At the GGA-PBEsol level, the band of the scissor of SiH2 bonded to Ge and Si (one mode per cell) at the reacting site after the step Si2H6(g) → Si2H5* + H* (at two bonded surface atoms (bare Ge and bare Ge)) on otherwise H-terminated Si(110) (in-plane cell area of 1.3 nm²) (remark: not checked against measurements; the product may have lower forms) shows an infrared intensity (per cell, field normal to the surface) of 6.2 km/mol.